Computed values

Formula & Case & Method & Remark & Result \\
\hline
wurtzite ZnO with Na on 25% of the cation sites and B on 25% of the cation sites & stress-free, one quasi-random Zn24Na12B12O48 cell & r²SCAN+rVV10 & - & effective CN of O 1.8; d$_{mean}$(O), bond length 1.553 Å \\
polar orthorhombic (Pca21) Hf$_{0.5}$Zr$_{0.5}$O$_2$ with Sr on 3.12% of the cation sites and compensating vacancies on 1.56% of the O sites & in-plane cell vectors of the polar phase's (001) plane scaled by +3% biaxial strain, own orientation of lowest energy, one special quasi-random Zr$_{16}$Hf$_{15}$SrO$_{63}$ cell & r²SCAN+rVV10 & - & effective CN of O 3.2; d$_{mean}$(O), bond length 2.145 Å \\
Sc,W-codoped polar orthorhombic ZrO$_2$ (Pca2₁) with 6.25% Sc and 3.12% W on the cation sites & fully relaxed Zr$_{29}$Sc$_2$WO$_{64}$ supercell, one special quasi-random structure & r²SCAN+rVV10 & - & effective CN of O 3.3; d$_{mean}$(O), bond length 2.133 Å \\
Si+Sn co-substituted ZrO$_2$ with the tetragonal P42/nmc structure (cation-site fractions: 3.12% Si, 3.12% Sn) & fully relaxed Zr$_{30}$SiSnO$_{64}$ supercell, one special quasi-random structure & r²SCAN+rVV10 & - & effective CN of O 3.1; d$_{mean}$(O), bond length 2.112 Å \\
HfO$_2$:Y,Mo (12.5 and 6.25 cat%, respectively) in the monoclinic P21/c phase & fully relaxed Hf$_{26}$Y$_4$Mo$_2$O$_{64}$ supercell, one special quasi-random structure & r²SCAN+rVV10 & - & effective CN of O 3.3; d$_{mean}$(O), bond length 2.120 Å \\
Hf$_{0.75}$Zr$_{0.25}$O$_2$ in the antipolar Pbca structure with a cation-site Ti doping level of 6.25% & fully relaxed Hf$_{23}$Zr$_7$Ti$_2$O$_{64}$ supercell, one special quasi-random structure & r²SCAN+rVV10 & - & effective CN of O 3.4; d$_{mean}$(O), bond length 2.126 Å \\
monoclinic ZrO$_2$ of space group P21/c doped with Y (3.12% of cation sites) and Gd (3.12% of cation sites), compensated by vacancies on 1.56% of O sites & fully relaxed Zr$_{30}$YGdO$_{63}$ supercell, one special quasi-random structure & r²SCAN+rVV10 & - & effective CN of O 3.4; d$_{mean}$(O), bond length 2.146 Å \\
layered hexagonal (held flat) Al0.67Sc0.33N with C on 4.17% of the anion sites and O on 4.17% of the anion sites & fully relaxed Al$_{32}$Sc$_{16}$C$_2$N$_{44}$O$_2$ supercell, one special quasi-random structure & r²SCAN+rVV10 & - & effective CN of O 3.7; d$_{mean}$(O), bond length 2.018 Å; effective CN of C 4.8; d$_{mean}$(C), bond length 2.024 Å \\
Ga+V co-substituted HfO$_2$ with the tetragonal P42/nmc structure (cation-site fractions: 9.38% Ga, 9.38% V) & fully relaxed Hf$_{26}$Ga$_3$V$_3$O$_{64}$ supercell, one special quasi-random structure & r²SCAN+rVV10 & the tetragonal cell is distorted, and is tetragonal only on average & effective CN of O 2.8; d$_{mean}$(O), bond length 2.039 Å \\